Simulation summary

Calculations on Ca$_3$O$_{12}$Ru$_2$Zn$_5$ [R32, #155] with optB88-vdW (remark: doubtful: it includes the strain energy of another functional's geometry) yield an energy of formation of -1.90 eV per atom.

With BLYP, we obtain for Ir substituting for Ru in FeSi-type RuSi [P213] (1 in 16) (remark: doubtful) a net spin moment of the cell of 0.473 μB and a largest spin moment on one atom of 0.053 μB.

Calculations on N$_4$Ti$_2$VZr [R$\bar{3}$m, #166] with HSE (remark: doubtful: it includes the strain energy of another functional's geometry) yield an energy of formation of -1.58 eV per atom.

Calculations on Sc9Bi3C2N [P-3m1] with optB88-vdW (remark: doubtful: it includes the strain energy of another functional's geometry) yield an energy of formation of -0.87 eV per atom.

Calculations on a (001)-oriented surface of In$_5$Rh$_2$Zn [P4$_2$/m, #84] (3.6 Å thick) with HSE (remark: doubtful: it includes the strain energy of another functional's geometry) yield a surface energy of 1.29 J/m².

With optB88-vdW, we obtain for a neutral titanium antisite on the platinum site (Ti$_{Pt}$) (site 1 of 2) in Pt$_2$Se$_8$SnTi [P3m1, #156] (36-atom host supercell, chemical potentials taken from the elemental phases) (remark: doubtful: it includes the strain energy of another functional's geometry) a defect formation energy of -1.94 eV.

Calculations on silicon replacing carbon (Si$_{C}$) in CHf$_2$Zn [P6$_3$/mmc, #194] (1/8 substitution) with GGA-PBEsol yield a substitution energy of 3.02 eV.

Calculations on a neutral missing tungsten atom (v$_{W}$) in tungsten(VI) oxide [P$\bar{4}$2$_1$m, #113] (cell size N$_{atoms}$ = 32) with r²SCAN yield a mean outward shift of the defect site's first shell of neighbours of -0.341 Å and a largest shift of a host atom of 2.270 Å.

Calculations on phosphorus replacing selenium (P$_{Se}$) (site 2 of 4) in Cd$_3$SSe$_2$ [P3m1, #156] (doped with 8.33% phosphorus) with DD-RSH-CAM yield a computed gap between filled and empty levels of 0.000 eV.

Calculations on a (100)-oriented surface of Ge$_2$NbSi$_2$W [C2/m, #12] (8.1 Å thick) with GGA-PBEsol yield a density of states within about 0.2 eV of the Fermi level of 0.567 states/eV per atom.

Calculations on a (100)-oriented surface of Cu$_2$Ge$_3$O$_8$ [C2/m, #12] (9.6 Å thick) with GGA-PBEsol (remark: not the ground state) yield a net moment of 0.15 μB per atom.

Calculations on a (110)-oriented surface of AlPt$_5$ [P4/mmm, #123] (9.8 Å thick) with LDA+SOC yield a density of states within about 0.2 eV of the Fermi level of 1.079 states/eV per atom.

With GGA-PBEsol, we obtain for the neutral hydrogen interstitial (H$_{i}$) in Ir$_2$VW [P4/mmm, #123] (32-atom host supercell, chemical potentials taken from the elemental phases) a defect formation energy of -0.03 eV.

Calculations on a (001)-oriented surface of Pt$_4$Ti [Imma, #74] (14.0 Å thick) with r²SCAN yield a mean distance to the nearest neighbour of 2.671 Å, a distance between the film's outermost nuclei of 12.46 Å and a shortest distance between two atoms of 2.645 Å.

With PET-OMat-S+D3(BJ) (machine-learned potential), we obtain for ordered Mg$_{0.2}$Cd$_{0.8}$S$_{0.6}$Te$_{0.4}$ [I$\bar{4}$m2, #119] a shear modulus (Hill average) of 13.99 GPa, a Young's modulus (Hill average) of 38.38 GPa, an elastic constant C11 of 75.80 GPa, an elastic constant C12 of 30.83 GPa, an elastic constant C13 of 44.13 GPa and an elastic constant C33 of 57.92 GPa.

Calculations on vanadium replacing niobium in ordered Ta$_{0.75}$Nb$_{0.25}$Mo [P4/mmm, #123] (1/4 substitution) with r²SCAN yield a lattice constant a of 4.537 Å, a lattice constant c of 6.417 Å, a mean distance from the doped site to its 8 nearest neighbours of 2.749 Å and a change in volume per atom of -0.811 %.